Computed values

clean W(110), reaction HfCl4 → HfCl3* + Cl* at a full inhibitor layer of pinacolborane (bound by HBpin → BC6H12O2* + ½ H2; 2.7 per nm²), slab cell with a surface area of 1.48 nm² / rev-vdW-DF2//r2SCAN+rVV10 (remark: not checked against measurements; from a constrained structure, not a true saddle; the inhibitors move aside, over an unknown barrier; the top may be a constrained point on the way into the layer) / saddle-point energy relative to the isolated reactants: 0.68 eV / ETS(inhibited) − ETS(uninhibited), each at its best site: 3.30 eV
clean Ru(0001), reaction Ru(tmm)(CO)3 → Ru(tmm)(CO)2* + CO* (Ru(tmm)(CO)3 = tricarbonyl(trimethylenemethane)ruthenium) at a full inhibitor layer of octylphosphonic acid (bound by OctPO3H2 → PC8H18O3* + ½ H2; 5.7 per nm²), slab cell with a surface area of 1.57 nm² / r2SCAN+rVV10 (remark: not checked against measurements; a surface atom is drawn up, over an unknown barrier; an inhibitor lifts off the surface, over an unknown barrier; includes a rearrangement of the surface; other bonds change too; the top may be a constrained point on the way into the layer) / saddle-point energy relative to the isolated reactants: 7.72 eV / ETS(inhibited) − ETS(uninhibited), each at its best site: 11.66 eV
a-HfO2 (6.7 OH/nm²), reaction O-H* + ZrCl4 → O-ZrCl3* + HCl at a full inhibitor layer of butanethiol (bound by BuSH + OH* → C4H9S* + H2O; 3.3 per nm²), less one molecule per cell,, slab cell with a surface area of 1.19 nm² / HSE06-D3(BJ)//r2SCAN+rVV10 (remark: not checked against measurements; an unconfirmed saddle; one patch of a glass that a learned potential made) / saddle-point energy relative to the isolated reactants: -0.86 eV / activation barrier from the adsorbed state: 1.07 eV / ETS(inhibited) − ETS(uninhibited), each at its best site: 1.00 eV
clean Cu(111), reaction [C2H2N3]* + Ru(EtCp)2 → EtCp* + [C2H2N3]Ru(EtCp)* (Ru(EtCp)2 = bis(ethylcyclopentadienyl)ruthenium) at a full inhibitor layer of 1,2,4-triazole (bound by triazole → C2H2N3* + ½ H2; 5.4 per nm²), slab cell with a surface area of 1.48 nm² / optB88-vdW//r2SCAN+rVV10 (remark: not checked against measurements; from a constrained structure, not a true saddle; its electronic state is in doubt) / saddle-point energy relative to the isolated reactants: 3.08 eV / activation barrier from the adsorbed state: 4.17 eV